Simulation summary

Q: What does r2SCAN on HSE06 geometries give for Bi on Al's site in alpha-Al2O3 in R-3c (charge -1, spin 1/2, about C3 symmetry, nucleus: Bi with 3 O at 2.14 Å, part of the defect and with the most spin) (remark: the isotropic part lacks core polarization)?
A: The isotropic ²⁰⁹Bi hyperfine coupling a is -1551 MHz and the axial ²⁰⁹Bi hyperfine coupling b (A∥ = a + 2b) is 966 MHz.

Q: What does r2SCAN ΔSCF on r2SCAN+rVV10 geometries give for a C atom (in C4H11O3Si; bonded to 2 H, O and C; one of 2 alike) of the adsorbed product of the step O-Si(OEt)3* + H2O → O-Si(OH)(OEt)2* + EtOH (earlier: Si(OEt)4 binds at O-H and loses OEt as EtOH) on hydroxylated monoclinic HfO2 (-111) facet with 2.3 terminal OH and 2.3 μ-OH groups per nm² (surface concentration Γ = 0.76 nm⁻²) (remark: not checked against measurements; the product may have lower forms)?
A: The core-level C 1s binding-energy shift (relative to C bonded to 2 H, O and C in gaseous Si(OEt)4) is -0.78 eV, the initial-state part of the C 1s shift (relative to C bonded to 2 H, O and C in gaseous Si(OEt)4) is 0.34 eV and the final-state (screening) part of the C 1s shift (relative to C bonded to 2 H, O and C in gaseous Si(OEt)4) is -1.12 eV.

Task: estimate the r2SCAN with HSE06 band edges result for Au replacing Al (AuAl) in ordered In0.25Al0.75P in P-43m, #215 (alloy with an ordered atomic arrangement) (remark: a charge may not be stable).
Answer: highest stable charge 2 e

Q: What does rev-vdW-DF2 give for CHCHCCH(O)CH2CHCC on Rh(100) (remark: this method missed its lab check)?
A: The formation energy (against CH4(g), H2O(g) and H2(g)) is 7.73 eV.

Q: What does LC-ωPBE-D3(BJ)/SMD//B3LYP-D4 with no outer waters give for the aqueous conversion of [Rh(C2H7NO)(H2O)4]³⁺ (octahedral, singlet, ligand bound by 1 alcohol OH and 1 amine N, protonated at coordinated alcohol O) to [Rh(C2H7NO)(H2O)5]³⁺ (octahedral, singlet, ligand bound by 1 amine N, protonated at alcohol O) (balanced by liquid water; ligand, in any protonation state: ethanolamine) (remark: not checked against measurements; a structure keeps a stray imaginary mode)?
A: The standard Gibbs energy change at 25 °C is 18.9 kJ/mol.

Task: estimate the r²SCAN result for an O atom (bonded to 1 In, 1 Ga and 1 Zn; to 1 In, 2 Ga and 1 Zn without the defect; 3.40 Å from the defect) at an O vacancy holding two H (charge +2; as one H on metal and a hydroxyl; the missing O was bonded to 2 Ga and 1 Zn; nearest metals Ga at 1.9 Å, Ga at 2.2 Å, Zn at 2.6 Å, Ga at 3.0 Å and Ga at 3.6 Å) in amorphous In-Ga-Zn-O (In:Ga:Zn = 1:4:1) (remark: not checked against measurements; a learned potential made the glass; without the cell's charged background, about 0.2 eV higher per unit of positive charge; with the core hole its sign may differ).
Answer: initial-state O 1s binding-energy shift (relative to its element's mean in the defect-free film) -0.12 eV and initial-state O 1s binding-energy shift (relative to the same atom without the defect) -0.04 eV

Q: What does PBEsol on rescaled r2SCAN geometries give for interstitial He (He_i) in Mo-Al compound Mo3Al in Pm-3n, #223 (p(He) = 1 bar, compound formation neglected) (remark: not checked against measurements)?
A: The log10 of the solubility in He atoms per host atom (100 °C) is -72.1, the log10 of the solubility in He atoms per host atom (400 °C) is -42.7 and the log10 of the solubility in He atoms per host atom (800 °C) is -29.0.

Task: estimate the TASK result for a near-interface In vacancy at Al2O3 on In-terminated InP(001) (depth 6.5 Å into InP from interface 1 (top cation-terminated InP(001)/Al2O3 interface), bonded to 4 P) (remark: one site in one model; a metastable level in HSE06; the defect moves or rebonds away from this site; the same calculation in HSE06 missed its lab check).
Answer: transition level above valence band of InP (0/-1) 1.36 eV and transition level above valence band of InP (-1/-2) 0.72 eV

Q: What does GGA-PBEsol give for the Be–vacancy complex (BeLa–VLa) in A-La2O3 (in the lowest-lying minimum on its diffusion path) (remark: the pair may not be bound; a rival form or path lies close; not checked against measurements)?
A: The relaxation volume (charge -4, Fermi level at the valence band top) is 2.0 Å³ and the relaxation volume (charge -4, Fermi level at the conduction band bottom) is 0.7 Å³.

Q: What does r²SCAN give for Al on Si's site next to B on Si's site in Si2N2O in Cmc21 (in its lowest form at each charge) (remark: not checked against measurements)?
A: The relaxation volume (charge -1, Fermi level at the valence band top) is 0.1 Å³ and the relaxation volume (charge -1, Fermi level at the conduction band bottom) is -10.6 Å³.

Q: What does r2SCAN+rVV10 give for the reaction O-SiMe3* + Zr(NMe2)4 → O-Zr(NMe2)3* + SiMe3(NMe2) (inhibitor's displacement; following O-H* + SiMe3(NMe2) → O-SiMe3* + HNMe2; the grafted Si is bonded to one O of the surface) on OH-terminated α-cristobalite SiO2(101), 4.9 single SiOH/nm² (cell cross-section 1.63 nm² parallel to the surface) (remark: the saddle may be that of another motion)?
A: The zero-point correction to the activation barrier (from the adsorbed state) is -0.04 eV and the zero-point correction to the transition-state energy (relative to the separated reactants) is -0.04 eV.

Q: What does LAK on r2SCAN geometries give for an O atom (bonded to 2 Ga; 3.21 Å from the defect) at interstitial H (charge +1; as a hydroxyl; nearest metals Ga at 2.4 Å, Ga at 2.7 Å, Ga at 3.1 Å, Ga at 3.3 Å and Ga at 3.3 Å) in a-Ga2O3 (remark: such values missed their lab check; a learned potential made the glass)?
A: The quadrupole coupling C_Q of ¹⁷O is 5.36 MHz.

Q: What does r2SCAN ΔSCF give for the O atom (of those within 4 Å) whose 1s level changes most at an O vacancy (charge +2) in amorphous In-Ga-Zn-O (In:Ga:Zn = 4:1:1) (remark: not checked against measurements; a learned potential made the glass; some sites include a lasting rearrangement of the glass)?
A: The scatter (1σ) of the core-level O 1s binding-energy shift (over 31 sites) is 0.41 eV.

Q: What does HSE06 on r2SCAN+rVV10 geometries give for wurtzite AlN co-doped with Zn (8.33% of cation sites) and Ti (8.33% of cation sites) ((0001) film under -1% biaxial strain, one quasirandom Al40Zn4Ti4N48 supercell, lowest of the unconstrained polarization-reversal paths found, 48 f.u. reversed)?
A: The theoretical band gap (at the transition state) is 2.76 eV.

Task: estimate the optB86b-vdW result for a bilayer of α-In2Se3-type In2Te3 (fourfold side down) sliding from AbBcA BcCaB to AbBcA CaAbC stacking (stacking listed bottom to top, anions in uppercase) (remark: not checked against measurements; rough, as the gap is nearly or fully closed; a layer's own planes slip at some shifts, so it may keep its form only by symmetry).
Answer: change in the electrostatic potential step (vacuum above minus below) 27.8 mV and switchable 2D polarization (half the magnitude of the change in the vertical dipole per area) 0.123 pC/m

Task: estimate the optB88-vdW on rev-vdW-DF2 geometries result for an ordered monolayer of the aminosilane C10H17NSi (O-H* + R-SiMe2(NMe2) → O-SiMe2R* + HNMe2, R = phenyl) on 4H-SiC(0001) with one OH on every top-layer Si atom (areal density 3.05 nm⁻², 2-molecule supercell) (remark: this kind of calculation missed its lab check; on the hexagonally stacked one of this polytype's two terraces; such changes were mostly too negative; the uncoated slab has two close forms, which differ in work function).
Answer: change in work function on coating (the step in the vacuum level, with no band bending) -0.35 eV